First-principles data

[PBEsol on HSE06 geometries] A-La2O3, v_O-v_O pair, charge -2, spin 1, on the O site with 6 La at a mean 2.73 Å and the O site with 4 La at a mean 2.39 Å, about Cs symmetry, nucleus: La with 6 O at 2.35 to 2.77 Å, 3.74 Å from the atom with the most spin (remark: hardly checked against measurements for such a metal; the orbital term is left out, and may be large; the isotropic part lacks core polarization): isotropic part of the ¹³⁹La hyperfine tensor = 45.9 MHz, anisotropic ¹³⁹La hyperfine coupling constant b (A∥ = a + 2b) = 5.98 MHz